When Ba$_3$LaFe$_2$O$_9$ (P$\bar{3}$m1, no. 164) is calculated with r²SCAN+U, the formation energy from the elements is -2.45 eV per atom.
When SrNi$_{10}$P$_6$ (Pnma, no. 62) is calculated with DFT-r2SCAN, the average QTAIM atomic volume of Sr is 18.1 Å^3, the average QTAIM atomic volume of Ni is 10.9 Å^3 and the average QTAIM atomic volume of P is 15.6 Å^3.
When Co$_2$ZnGa$_5$ (P4$_2$/m, no. 84) is calculated with DFT-r2SCAN, the Curie temp. is 132 K, the mean-field critical temperature is 167 K, the T$_{CW}$ is 167 K and the width of the magnon spectrum is 266 meV.
When MnRhBi$_3$ (Cmmm, no. 65) is calculated with r²SCAN+rVV10, the manganese 3d occupation number per atom is 5.5, the occupied Mn 3d band centre relative to E$_F$ is -3.36 eV, the rhodium 4d occupation number per atom is 8.5, the occupied Rh 4d band centre relative to E$_F$ is -2.81 eV, the bismuth 6s occupation number per atom is 1.9 and the occupied Bi 6s band centre relative to E$_F$ is -10.97 eV.
When Ra$_2$CuO$_3$ (Immm, no. 71) is calculated with DFT-r2SCAN, the energy separation to the next valence band of the same spin is 0.62 eV.
We ran DFT-r2SCAN on SbO(SO4) (P-1) and found that its shear modulus G is 29.2 GPa, its Young modulus is 73.2 GPa, its Poisson ratio is 0.25, its D$_{calc}$ is 4.01 g/cc, its modulus of hydrostatic compression is 36.1 GPa and its universal anisotropy index A^U is 4.8.
We ran r²SCAN shifted to the HSE06 gap on SrCrTeO$_6$ (P312, no. 149) and found that its direct absorption onset at α = 1 μm⁻¹ is 2.93 eV, its calculated absorption onset energy minus bandgap is 0.01 eV, its direct absorption onset at α = 10 μm⁻¹ is 4.33 eV, its absorption coefficient at 589 nm from direct transitions is 0.00 per μm and its η$_{max}$ of an ideal 0.5 μm thick solar cell (direct transitions only) is 3.7 %.
When Sc$_6$Co$_2$Si (Immm, no. 71) is calculated with DFT-r2SCAN, the avg. Bader charge (Sc) is 1.23 e, the avg. Bader charge (Co) is -2.27 e and the avg. Bader charge (Si) is -2.43 e.
We ran DFT-r2SCAN on VNi9Sn2 (P4/mmm) and found that its reflectance at 450 nm is 61 %, its reflectance at 550 nm is 67 %, its reflectance at 633 nm is 67 % and its reflectance at 650 nm is 68 %.
When Ag$_5$Sn (C2, no. 5) is calculated with DFT-r2SCAN, the ħω_p is 6.25 eV, the root mean square (RMS) electron velocity on the Fermi surface is 9.87 ×10⁵ m/s, the ρλ is 13.1 ×10⁻¹⁶ Ω m², the lowest Drude plasma frequency is 6.20 eV, the maximum plasma energy ħω_p is 6.31 eV and the product of bulk resistivity and mean free path (ρ$_{0λ}$) along the optimal axis is 12.8 ×10⁻¹⁶ Ω m².
We ran DFT-r2SCAN on Ti8ZnC4 (C2/m) and found that its ħω_p is 2.60 eV, its root mean square (RMS) electron velocity on the Fermi surface is 2.46 ×10⁵ m/s, its ρλ is 19.1 ×10⁻¹⁶ Ω m², its lowest Drude plasma frequency is 2.14 eV, its maximum plasma energy ħω_p is 3.33 eV and its product of bulk resistivity and mean free path (ρ$_{0λ}$) along the optimal axis is 12.4 ×10⁻¹⁶ Ω m².
When Na2GaMoF8 (Cmmm) is calculated with r²SCAN+U, the closest Ga–F contact distance is 1.83 Å, the closest Mo–F contact distance is 2.02 Å and the closest Na–F contact distance is 2.20 Å.
When V$_6$WAl (Amm2, no. 38) is calculated with DFT-r2SCAN, the volume per atom is 13.8 Å³/atom.
When HfNi4Ag (F-43m) is calculated with DFT-r2SCAN, the reflectance at 450 nm is 48 %, the reflectance at 550 nm is 60 %, the reflectance at 633 nm is 69 % and the reflectance at 650 nm is 68 %.
We ran r²SCAN+U on FrNp$_3$O$_9$ (P$\bar{1}$, no. 2) and found that its largest magnetic moment from the spin density integrated over an atomic sphere is 1.80 μ_B.
We ran DFT-HSE06 on KSr$_2$F$_6$ (Immm, no. 71) and found that its calculated band gap E$_g$ is 2.81 eV.
When Sr$_2$SnBiP (P2$_1$/m, no. 11) is calculated with r²SCAN+rVV10, the elastic modulus c$_{46}$ is -6.0 GPa.
We ran DFT-r2SCAN on SrMgGaAl$_2$ (Imm2, no. 44) (remark: metallic, and in good metals electrons carry most of the heat) and found that its electron thermal conductivity k$_e$ at room temperature (WF law) is 53 W/m-K, its K/μ is 1.20, its longitudinal wave speed c$_L$ is 5.72 km/s, its shear wave velocity is 3.60 km/s, its average acoustic velocity is 3.96 km/s, its Debye temperature is 416 K and its κ$_L$,min is 0.89 W/m-K.
We ran DFT-r2SCAN on Ti4AlGe6Si (I-4m2) and found that its germanium 4p occupation number per atom is 2.8, its occupied Ge 4p band centre relative to E$_F$ is -3.88 eV, its silicon 3p occupation number per atom is 2.7 and its occupied Si 3p band centre relative to E$_F$ is -4.07 eV.
We ran DFT-r2SCAN on LaNi$_4$Zn (F$\bar{4}$3m, no. 216) and found that its m(La) is -0.05 μ_B and its m(Ni) is 0.26 μ_B.
We ran r²SCAN + spin-orbit coupling on Rb$_2$Pb$_2$Te$_2$S (C2/m, no. 12) and found that its valence-band spin-splitting energy is 0.00 meV, its valence-band spin-splitting strength α$_v$ is 0.00 eV Å, its spin-splitting energy ΔE (CB) is 0.00 meV and its spin-splitting coefficient α$_{CB}$ is 0.00 eV Å.
When Li$_2$NiTiO$_4$ (P2/m, no. 10) is calculated with r²SCAN+U, the closest Ti–O contact distance is 1.94 Å, the closest Li–O contact distance is 2.05 Å and the closest Ni–O contact distance is 2.06 Å.
When Tl$_2$AgInBr$_6$ (P2$_1$/c, no. 14) is calculated with r²SCAN+rVV10, the average QTAIM atomic volume of Tl is 31.0 Å^3, the average QTAIM atomic volume of Ag is 19.4 Å^3, the average QTAIM atomic volume of In is 15.3 Å^3 and the average QTAIM atomic volume of Br is 34.2 Å^3.
We ran DFT-r2SCAN on Pd$_6$Al (R$\bar{3}$m, no. 166) and found that its formation energy from the elements is -0.32 eV per atom.
We ran DFT-r2SCAN on Ta$_2$Pd (P4/nmm, no. 129) and found that its tantalum 5d occupation number per atom is 4.0, its occupied Ta 5d band centre relative to E$_F$ is -2.12 eV, its palladium 4d occupation number per atom is 9.2 and its occupied Pd 4d band centre relative to E$_F$ is -3.67 eV.
We ran DFT-r2SCAN on Co$_2$RuGa$_4$ (I4/mmm, no. 139) and found that its imaginary part of the dielectric constant due to interband transitions at 3 eV is 6.0 and its imaginary part of the dielectric constant due to interband transitions at 5 eV is 10.
We ran DFT-r2SCAN on Nb$_6$RuZn (I4/mmm, no. 139) and found that its niobium 4d occupation number per atom is 4.3, its occupied Nb 4d band centre relative to E$_F$ is -1.95 eV, its ruthenium 4d occupation number per atom is 7.3, its occupied Ru 4d band centre relative to E$_F$ is -2.66 eV, its zinc 3d occupation number per atom is 9.9 and its occupied Zn 3d band centre relative to E$_F$ is -7.31 eV.
When Ni9GaSb2 (P4/mmm) is calculated with DFT-r2SCAN, the volume per atom is 12.0 Å³/atom.
We ran r²SCAN+U+rVV10 on TlWH$_2$Cl$_8$ (P$\bar{1}$, no. 2) and found that its net magnetic moment μ is 0.08 μ_B/atom.
When Cs(NH$_3$)$_2$Cl (C2/c, no. 15) is calculated with DFT-r2SCAN, the electronic band gap at the r2SCAN level without SOC is 5.06 eV.
We ran DFT-r2SCAN on Sc2Mo (C2/m) and found that its d ln M/d ln V is 0.04 and its modulus of hydrostatic compression is 80.3 GPa.
When Nd$_2$AuP$_2$O (C2/m, no. 12) is calculated with DFT-r2SCAN, the real relative permittivity (n² − k²) at 633 nm is 10 and the optical dielectric constant (imaginary part, 633 nm) is 7.7.